Simulation summary

Cd6S5Se in P-3m1 / r2SCAN / frequency of the lowest Γ-point optical mode (negative values denote imaginary frequencies) 39.25 1/cm
Mg1 Rb2 Sb2 Sr1 in P$\bar{4}$m2, no. 115 / PET-OMAD-S (machine-learned potential) / frequency of the lowest Γ-point optical mode (negative values denote imaginary frequencies) 52.50 1/cm / average lattice thermal conductivity at 300 K 0.734 W/(m·K) / lattice thermal conductivity perpendicular to the c axis at 300 K 0.797 W/(m·K) / c-axis κ$_{lat}$ at 300 K 0.609 W/(m·K) / κ$_l$,avg (300 K, no isotope scattering) 0.736 W/(m·K)
Co3 Ni2 Pd1 in P$\bar{6}$m2, no. 187, -1.5% biaxial strain in the (11-20) plane / PET-OMat-S (machine-learned potential) / frequency of the lowest Γ-point optical mode (negative values denote imaginary frequencies) 71.98 1/cm
MoWGe4 in Cmmm, at 3 GPa / HSE06 / frequency of the lowest Γ-point optical mode (negative values denote imaginary frequencies) 137.6 1/cm
Ca3 La2 in R$\bar{3}$m, no. 166, at 4 GPa / r2SCAN / frequency of the lowest Γ-point optical mode (negative values denote imaginary frequencies) 22.22 1/cm
Y2Si3 in Imm2 / MACE-MPA-0 (machine-learned potential) / frequency of the lowest Γ-point optical mode (negative values denote imaginary frequencies) 92.74 1/cm
In4S4TeSe in Imm2 / MACE-MPA-0+D3(BJ) (machine-learned potential) / frequency of the lowest Γ-point optical mode (negative values denote imaginary frequencies) 30.34 1/cm
LaYCu2Ga6 in Amm2 / r2SCAN / frequency of the lowest Γ-point optical mode (negative values denote imaginary frequencies) 73.47 1/cm